Calculated properties

According to DFT-PBEsol, a sheet of Nb3Se4 has a D(E) averaged from about 0.2 eV below to about 0.2 eV above E_F of 0.665 states/eV per atom.

At the DFT (r2SCAN) level, MoReSe3Te (P3m1) (at a pressure of 6 GPa) shows a D(E) averaged from about 0.2 eV below to about 0.2 eV above E_F of 0.407 states/eV per atom, a spin polarisation in the vicinity of the Fermi level of 60.47 % and a maximum site-projected spin moment of 0.886 μ_B.

According to optB88-vdW, ReS2Se2W (P3m1) has a D(E) averaged from about 0.2 eV below to about 0.2 eV above E_F of 0.622 states/eV per atom.

According to DFT-PBEsol, FeB-type HfSi (sheared by +3% between the [001] and [010] axes) has a D(E) averaged from about 0.2 eV below to about 0.2 eV above E_F of 0.218 states/eV per atom, an E_strain of 3.982 meV/atom and a shear stress of 2.567 GPa.

At the DFT (r2SCAN) level, CoCu2 (I4/mmm) (-1% biaxial strain in the (110) plane) shows a D(E) averaged from about 0.2 eV below to about 0.2 eV above E_F of 0.611 states/eV per atom, a mean Fermi speed of 4.602 10⁵ m/s, a spin polarisation in the vicinity of the Fermi level of -56.80 % and a maximum site-projected spin moment of 1.845 μ_B.

At the DFT-PBEsol level, La3Si7 (Cmmm) shows a D(E) averaged from about 0.2 eV below to about 0.2 eV above E_F of 0.508 states/eV per atom.

At the DFT (LDA) level, Fe2IrNi3Pd2 (Pmm2) shows a D(E) averaged from about 0.2 eV below to about 0.2 eV above E_F of 0.945 states/eV per atom, a spin polarisation in the vicinity of the Fermi level of -33.32 % and a maximum site-projected spin moment of 3.096 μ_B.

At the PBE+rVV10L level, AuIn2Sb3 (Imm2) shows a D(E) averaged from about 0.2 eV below to about 0.2 eV above E_F of 0.453 states/eV per atom.

According to DFT (r2SCAN), NbO6Sr2W (P4/m) has a D(E) averaged from about 0.2 eV below to about 0.2 eV above E_F of 0.242 states/eV per atom.

At the DFT-PBE level, ordered PtGe0.5Si0.5 (P21/m) shows a D(E) averaged from about 0.2 eV below to about 0.2 eV above E_F of 0.261 states/eV per atom, a polycrystalline shear modulus in the Voigt-Reuss-Hill approximation of 61.42 GPa and an aggregate Young's modulus Y (VRH) of 162.5 GPa.

At the LDA (VWN) level, NiAl (C2/m) (+2% biaxial strain in the (010) plane, other dimensions held) shows a D(E) averaged from about 0.2 eV below to about 0.2 eV above E_F of 0.534 states/eV per atom.

At the DFT-PBEsol level, In5Sn (R32) (-1% biaxial strain in the (0001) plane) (remark: doubtful: the k-mesh, or the interpolation on it, may be too coarse) shows a D(E) averaged from about 0.2 eV below to about 0.2 eV above E_F of 0.506 states/eV per atom.

At the DFT (r2SCAN) level, Ge2PbSi (Pmm2) (sheared by +6.75% between the [100] and [001] axes) shows a D(E) averaged from about 0.2 eV below to about 0.2 eV above E_F of 0.072 states/eV per atom.

At the DFT (r2SCAN) level, Hf2N3Nb2 (R3m) shows a D(E) averaged from about 0.2 eV below to about 0.2 eV above E_F of 0.444 states/eV per atom.

According to DFT-PBE, Zr3CN (R3c) (+1% biaxial strain in the (0001) plane) has a D(E) averaged from about 0.2 eV below to about 0.2 eV above E_F of 0.748 states/eV per atom.

At the DFT (LDA) level, Co3FeMnNi3 (P4mm) shows a D(E) averaged from about 0.2 eV below to about 0.2 eV above E_F of 1.257 states/eV per atom, a spin polarisation in the vicinity of the Fermi level of -9.90 % and a maximum site-projected spin moment of 2.772 μ_B.

According to DFT-PBE, AgCoMgSb (Pmn21) has a D(E) averaged from about 0.2 eV below to about 0.2 eV above E_F of 0.570 states/eV per atom, a spin polarisation in the vicinity of the Fermi level of -15.07 % and a maximum site-projected spin moment of 0.267 μ_B.

At the revTPSS level, Sn (R-3) shows a D(E) averaged from about 0.2 eV below to about 0.2 eV above E_F of 0.213 states/eV per atom.

According to revPBE, hcp Rh (P63/mmc) has a D(E) averaged from about 0.2 eV below to about 0.2 eV above E_F of 1.761 states/eV per atom and a mean Fermi speed of 3.832 10⁵ m/s.

According to DFT-PBE, Al3CuTi2 (Cm) (+1.5% biaxial strain parallel to (010)) has a D(E) averaged from about 0.2 eV below to about 0.2 eV above E_F of 0.761 states/eV per atom.

At the DFT (r2SCAN) level, ordered LuSe0.75S0.25 (Pm-3m) (remark: doubtful) shows a D(E) averaged from about 0.2 eV below to about 0.2 eV above E_F of 0.394 states/eV per atom.

According to DFT-PBE, CNTaZr (R3m) has a D(E) averaged from about 0.2 eV below to about 0.2 eV above E_F of 0.302 states/eV per atom and a mean Fermi speed of 7.420 10⁵ m/s.

At the DFT (LDA) level, C3Ta2Ti (P-3m1) (+3% [0001] uniaxial strain) shows a D(E) averaged from about 0.2 eV below to about 0.2 eV above E_F of 0.319 states/eV per atom.

According to DFT (r2SCAN), NaAgSc2Te2Se2 (P4/mmm) has a D(E) averaged from about 0.2 eV below to about 0.2 eV above E_F of 0.221 states/eV per atom.